Simulation summary

Pr2ThS5 (Pnma) / r2SCAN / electron mass (along b): 0.55 m_e / electron mass (along a): 0.61 m_e / electron mass (along c): 1.0 m_e
C₅H₈N₁₂O₅ (P1̄) / r2SCAN+rVV10 shifted to the HSE06 gap / refractive index at 589 nm (at 45° from c): 1.48 / refractive index at 589 nm (at 36° from b): 2.02 / refractive index at 589 nm (at 27° from a): 2.09
RuIrO₄ (I4₁md), 193Ir Mössbauer spectrum / r2SCAN / isomer shift against Ir metal (Ir): -0.80 mm/s
Ni₂V₃W(PO₄)₆ (P1) / r2SCAN+U / bulk modulus: 146 GPa